Calculated properties

r2SCAN+rVV10 predicts that Y3Te5 in Pmmm has an E_form of -1.4 eV per atom.
Boltzmann equation in PET-MAD, on a structure that the potential relaxed and DFT didn't gives Li2BeSiS4 in P-42c (temperature: 300) a ratio of coherences' conductivity κC to total lattice thermal conductivity at 300 K (Boltzmann equation, machine-learned force field) of 1.43 %, a 4ph share of the total scattering rate of heat-carrying phonons at 300 K (phonon BTE with an ML potential) of 7.4 %, a κ-weighted median phonon MFP (MLIP, BTE, 300 K) of 86.9 nm, an a-axis lattice thermal conductivity at 300 K (BTE, machine-learned potential) of 16.23 W/(m K), a b-axis lattice thermal conductivity at 300 K (machine-learned interatomic potential, phonon BTE) of 16.23 W/(m K) and a MLIP-based BTE lattice thermal conductivity along c at 300 K of 16.28 W/(m K).
AMSET (r2SCAN's bands fitted to HSE06's, with spin-orbit coupling) gives ZnNiO3 in R-3 (temperature: 600, bands: hse06, carriers: electrons, doping: 21) a Seebeck coefficient at 600 K and an electron concentration of 10²¹ cm⁻³ (AMSET) of -207 uV/K, an n-type PF_max at 600 K calculated with AMSET of 38.1 μW/(cm K²), an n-type PF_max at 600 K (AMSET, best axis) of 39.5 μW/(cm K²), an AMSET peak σS² along the most favourable axis divided by σS² along the least favourable axis at equal n-type doping and 600 K of 1.1 and a peak n-type ZT at 600 K with an assumed lattice thermal conductivity of 1.39.
r2SCAN+rVV10 predicts that a (01-12)-oriented In2Te surface in P-3m1 has an electron work function of 3.8 eV.
r2SCAN+rVV10 predicts that BaSnO2S in P4/mmm has a net magnetization of 0.0 μB per atom.
r2SCAN, harmonic predicts that Sr2C3 in I-43d has a r2SCAN frequency of the lowest optical mode at Γ (negative values denote imaginary frequencies) of -79 cm-1, a r2SCAN frequency of the highest-lying Γ phonon before the LO-TO correction of 1717 cm-1, a lowest cell-doubling phonon frequency (r2SCAN, negative if imaginary) of 8 cm-1, a frequency of the leading phonon instability in r²SCAN (negative, 0 if no mode is unstable) of -79 cm-1 and a highest r2SCAN phonon frequency of 1717 cm-1.
r²SCAN gives Pd3Ag2Au3 in I-4m2 an E_form of -0.1 eV per atom.
Boltzmann equation in r2SCAN, with Al's mass set to 74.9 gives AlAsO4 in I41md (temperature: 300, grain: 20, mass of: Al, mass: 74.9) a mean LTC at 300 K and 20 nm grain size from BTE calculations with the r2SCAN meta-GGA after changing one element's atomic mass of 8.90 W/(m K).
r²SCAN predicts that SrMo2O7 in P21/c has a modulus of rigidity (G) of 7 GPa and a Young's modulus of 16 GPa.
r2SCANh gives NdTiTaO6 in P312 an E_form of -3.5 eV per atom.
r²SCAN gives YGe4 in Cmmm an E_form of -0.3 eV per atom.
r2SCAN+rVV10 predicts that PtS2 in P63mc has a net magnetization of 0.0 μB per atom.
r2SCAN+rVV10 gives CsXeF5 in Pnma a volume per atom of 18 Å³/atom.
HSE06 gives FeGaN2 in I-42d a calculated band gap of 3.1 eV.
HSE06 gives TaNS in P213 a calculated band gap of 2.5 eV.
r²SCAN gives Al3BS6 in P21/c a TDDFT absorption depth at 30.4 nm of 337.1 nm, a TDDFT absorption depth at 58.4 nm of 22.4 nm, a TDDFT reflectance at 30.4 nm of 0.19 % and a TDDFT reflectance at 58.4 nm of 7.5 %.
Boltzmann equation in r2SCAN, with Mg's mass set to 65.4 gives spinel MgCo2O4 (temperature: 300, mass of: Mg, mass: 65.4) a Tr(κph)/3 at T = 300 K from the phonon Boltzmann equation at the r2SCAN level, with one atomic species assigned a different mass of 50.93 W/(m K), a lattice thermal conductivity along the most conductive direction at 300 K (BTE, r2SCAN, atomic mass of one element changed) of 50.93 W/(m K), a lattice thermal conductivity along the least conductive direction at 300 K (BTE, r2SCAN, one element's atomic mass modified) of 50.93 W/(m K), a κ_lat anisotropy ratio (max/min) at 300 K from the r2SCAN phonon BTE with mass substitution on a single element of 1.00, a κ_lat (avg., isotopically pure, 300 K, r2SCAN-BTE, mass of one element modified) of 53.93 W/(m K) and a mean relative phonon linewidth at 300 K (BTE, r2SCAN, one element's mass changed) of 0.32 %.
r²SCAN predicts that GaBO3 in Cmcm has an ε∞ (r2SCAN) of 3.38.
HSE06 gives BO in Immm a calculated minimum vertical gap between the valence and conduction bands of 5.87 eV.
HSE06 gives ZnGe2Se in Pmn21 an E_form of -0.3 eV per atom.
r2SCAN+rVV10 gives a (02-21)-oriented LaN surface in R3m a surface formation energy of 1.2 J/m2.
r2SCAN, static, by perturbation theory predicts that BiVO4 in R3m has a powder-averaged static SHG coefficient of 6.16 pm/V and a maximum static SHG coefficient for parallel polarizations of 8.00 pm/V.
r²SCAN gives the (10-10) surface of ZnPCl in P63/mmc (remark: may be polar) a surface formation energy of 0.2 J/m2.
r2SCAN+U gives Zn2BeFeSi2O8 in R3 a volume per atom of 11 Å³/atom.